First-principles data

At the HSE06-D3(BJ)//r²SCAN+rVV10 level, tetrakis(dimethylamido)hafnium adsorbed on a full inhibitor layer of acetic acid (bound by AcOH + OH* → C2H3O2* + H2O; 4.1 per nm²), less one molecule per cell, on amorphous TiO2 with 4.1 OH per nm² (1.46 nm² cell) (remark: not checked against measurements; one patch of a glass that a learned potential made) shows a molecular adsorption energy, E(surface + molecule) − E(surface) − E(molecule) of -1.13 eV.
According to HSE06-D3(BJ)//r²SCAN+rVV10, MoO2Cl2 adsorbed on a full inhibitor layer of (dimethylamino)trimethylsilane (bound by SiMe3(NMe2) + H* → SiC3H9* + C2H7N; 2.5 per nm²), less one molecule per cell, on hydroxylated α-cristobalite SiO₂(101) (4.9 single silanols/nm²) (supercell area of 1.63 nm²) (remark: not checked against measurements) has a molecular adsorption energy, E(surface + molecule) − E(surface) − E(molecule) of -0.84 eV.
According to rev-vdW-DF2//r²SCAN+rVV10, bis(ethylcyclopentadienyl)ruthenium adsorbed on a full inhibitor layer of (dimethylamino)trimethylsilane (bound by SiMe3(NMe2) + H* → SiC3H9* + C2H7N; 2.0 per nm²) on β-Si₃N₄(0001) with 6.0 OH/nm² and 6.0 NH/nm² (supercell area of 1.50 nm²) (remark: not checked against measurements; the slab has a lower form) has a molecular adsorption energy, E(surface + molecule) − E(surface) − E(molecule) of -0.56 eV.
At the optB88-vdW//r²SCAN+rVV10 level, H2O adsorbed on a full inhibitor layer of butanethiol (bound by BuSH → C4H9S* + ½ H2; 5.6 per nm²) on bare TiN(100) (1.78 nm² cell) (remark: r2SCAN+rVV10 missed its lab check on layers' densities and losses; includes a rearrangement of the surface) shows a molecular adsorption energy, E(surface + molecule) − E(surface) − E(molecule) of -0.62 eV.
At the optB88-vdW//r²SCAN+rVV10 level, tricarbonyl(trimethylenemethane)ruthenium adsorbed on a full inhibitor layer of (dimethylamino)trimethylsilane (bound by SiMe3(NMe2) → SiC5H14N* + ½ H2; 1.9 per nm²), less one molecule per cell, on clean ruthenium (0001) surface (supercell area of 1.57 nm²) (remark: not checked against measurements) shows a molecular adsorption energy, E(surface + molecule) − E(surface) − E(molecule) of -3.19 eV.
At the rev-vdW-DF2//r²SCAN+rVV10 level, tricarbonyl(trimethylenemethane)ruthenium adsorbed on a full inhibitor layer of acetic acid (bound by AcOH + OH* → C2H3O2* + H2O; 6.7 per nm²) on non-crystalline HfO₂ with 6.7 surface OH groups per square nanometer (supercell area of 1.19 nm²) (remark: not checked against measurements; one patch of a glass that a learned potential made) shows a molecular adsorption energy, E(surface + molecule) − E(surface) − E(molecule) of -0.57 eV.
According to r²SCAN+rVV10, Mo(CO)6 adsorbed on a full inhibitor layer of hexafluoroacetylacetone (enol) (bound by Hhfac → C5HO2F6* + ½ H2; 2.6 per nm²), less one molecule per cell, on clean molybdenum (110) surface (supercell area of 1.54 nm²) (remark: not checked against measurements) has a molecular adsorption energy, E(surface + molecule) − E(surface) − E(molecule) of -1.04 eV.
At the r²SCAN+rVV10 level, tetrakis(tert-butoxo)hafnium adsorbed on a full inhibitor layer of butylphosphonic acid (bound by BuPO3H2 → PC4H10O3* + ½ H2; 5.4 per nm²) on clean copper (111) surface (supercell area of 1.48 nm²) (remark: not checked against measurements) shows a molecular adsorption energy, E(surface + molecule) − E(surface) − E(molecule) of -0.64 eV.
At the optB88-vdW//r²SCAN+rVV10 level, iodoethane adsorbed on clean tungsten (110) surface (supercell area of 1.13 nm²) (remark: not checked against measurements) shows a molecular adsorption energy, E(surface + molecule) − E(surface) − E(molecule) of -1.30 eV.
According to optB88-vdW//r²SCAN+rVV10, MoCl5 adsorbed on a full inhibitor layer of iodoethane (bound by EtI + H* → C2H5* + HI; 4.5 per nm²) on non-crystalline Al₂O₃ with 7.2 surface OH groups per square nanometer (supercell area of 1.11 nm²) (remark: not checked against measurements; one patch of a glass that a learned potential made; the slab has a lower form) has a molecular adsorption energy, E(surface + molecule) − E(surface) − E(molecule) of -1.42 eV.